## Pt-Sn compound Pt2Sn5 (space group R-3m, No. 166), (10-11) surface, d_slab = 3.9 Å
DFT-PBEsol results
surface energy: 0.67 J/m²

## zirconium titanium germanide (ZrTiGe) (space group I4/mmm, No. 139), (001) surface, d_slab = 14.8 Å
DFT-r2SCAN results
surface energy: 1.72 J/m²

## Fe-Co-Ni compound Fe5Co4Ni (space group P4/m, No. 83), (110) surface, d_slab = 8.8 Å
SevenNet-0 (machine-learned potential) results
surface energy: 2.11 J/m²

## Mn-Fe compound Mn3Fe5 (space group R-3m, No. 166), (11-20) surface, d_slab = 3.6 Å
MEAM (force field) results
remark: not the ground state
surface energy: 2.05 J/m²

## manganese rhodium antimonide (MnRhSb) (space group F-43m, No. 216), (110) surface, d_slab = 10.6 Å
DFT (LDA) results
remark: doubtful: it includes the strain energy of another functional's geometry
surface energy: 1.56 J/m²

## Ti-Co-Cu compound Ti6CoCu5 (space group C2/m, No. 12), (001) surface, d_slab = 18.9 Å
DFT-PBEsol results
surface energy: 1.96 J/m²

## AgCd2GaSe4 (space group I-42m), (100) surface, 15.0 Å film
DFT (LDA) results
remark: doubtful: it includes the strain energy of another functional's geometry
surface energy: 0.74 J/m²

## niobium cobalt boride (NbCoB2) (space group Pnma, No. 62), (010) surface, d_slab = 4.7 Å
r2SCAN+rVV10 results
surface energy: 3.67 J/m²

## Na2Li2PbSb2 (space group R-3m), (0001) surface, 8.4 Å film
MS2 results
remark: doubtful: it includes the strain energy of another functional's geometry
surface energy: 0.23 J/m²

## BaZrO3 (barium zirconate) (space group R-3c, No. 167), (10-10) surface, d_slab = 3.4 Å
DFT-PBEsol results
surface energy: 0.95 J/m²

## barium hafnium selenide (BaHfSe3) (space group Cmcm, No. 63), (110) surface, d_slab = 10.0 Å
MACE-MPA-0 (machine-learned potential) results
surface energy: 0.25 J/m²

## HfZrAg2 (space group P4mm), (110) surface, 12.1 Å film
PET-OMAD-S (machine-learned potential) results
surface energy: 1.65 J/m²